First-principles data

HSE06 on r2SCAN+rVV10 geometries run on wz-Al0.75Sc0.25N with a cation-site La concentration of 8.33%, (0001) film at 0% biaxial strain, one quasi-random Al32Sc12La4N48 cell (remark: this method missed its lab check) finished: calculated band gap (counting any defect levels) = 3.77 eV
r2SCAN+rVV10 run on monoclinic ZrO2 (P21/c) missing 3.12% of its O atoms, with the resulting vacancies uncompensated, clamped to the polar phase's (111) plane at 0% biaxial strain, in its own lowest orientation, Zr32O62 cell (remark: the monoclinic phase is strongly distorted) finished: effective coordination number of Zr = 6.1, mean bond length of Zr = 2.133 Å, effective coordination number of O = 3.2, mean bond length of O = 2.136 Å